crystal	space group	method	ΔEf [eV atom⁻¹]
Cd4BeSe5	I-4	r²SCAN+rVV10	-0.76